First-principles data

crystal	symmetry	system	method	Seebeck coefficient with 10¹⁹ electrons per cm³ at 900 K, with scattering in proportion to the density of states [μV/K]	Seebeck coefficient with 10¹⁹ holes per cm³ at 900 K, with scattering in proportion to the density of states [μV/K]
1T-SnSe2	-	temperature: 900, bands: hse06, doping: 19	Boltzmann transport with scattering in proportion to the density of states (r²SCAN's bands fitted to HSE06's, with spin-orbit coupling)	-390	468
ordered Mg0.75Zn0.25Se	Pmn21	temperature: 900, bands: hse06, doping: 19	Boltzmann transport with scattering in proportion to the density of states (r²SCAN's bands fitted to HSE06's, with spin-orbit coupling)	-185	450
Bi1 S6 Sc3	P21/m	temperature: 900, bands: hse06, doping: 19	Boltzmann transport with scattering in proportion to the density of states (r²SCAN's bands fitted to HSE06's, without spin-orbit coupling)	-416	404
As4 Pb1 Si1 Zn2	I-4	temperature: 900, bands: hse06, doping: 19	Boltzmann transport with scattering in proportion to the density of states (r²SCAN's bands fitted to HSE06's, with spin-orbit coupling)	-247	236
AgZn2InSe4	I-42m	temperature: 900, bands: hse06, doping: 19	Boltzmann transport with scattering in proportion to the density of states (r²SCAN's bands fitted to HSE06's, with spin-orbit coupling)	-130	375
ordered PbSe0.5S0.5	R-3m	temperature: 900, bands: hse06, doping: 19	Boltzmann transport with scattering in proportion to the density of states (r²SCAN's bands fitted to HSE06's, with spin-orbit coupling)	-123	105
Cs2 P2 S6	Immm	temperature: 900, bands: hse06, doping: 19	Boltzmann transport with scattering in proportion to the density of states (r²SCAN's bands fitted to HSE06's, with spin-orbit coupling)	-486	514
Ba1 P2 Sr1 Zn1	Cmc21	temperature: 900, bands: hse06, doping: 19	Boltzmann transport with scattering in proportion to the density of states (r²SCAN's bands fitted to HSE06's, with spin-orbit coupling)	-290	339